crystal & symmetry & case & experiment & functional & hole conductivity effective mass (directional harmonic mean) [m_e] \\
\hline
CuAuRe2O8 & I-4 & - & - & PBE+U & 1.949 \\
TiO2-II & Pbcn & uniaxially strained by +1.6% along [001] & unstrained TiO2 (anatase, I41/amd): hole mass = 0.8 m_e (298 K) & WC & 1.036 \\